Computed values

formula; space group; system; functional; remark; result
SnBiSbS4; R3m; freestanding sheet, 2-layer-thick film; DFT-LDA; doubtful; ionization potential (IP) 5.9 eV
Li2TaNbO6; R-3; -; HSE06@PBE; -; calculated VBM–CBM gap 4.8 eV
SnPb3Te4; Pm-3m; -; r2SCAN+rVV10; doubtful: the gap is so narrow that the bands may be inverted; CBM effective mass 0.09 m_e
InGaSb2; P3m1; -; DFT-LDA; -; min. optical phonon freq. at Γ (imag. as negative) 31.94 cm⁻¹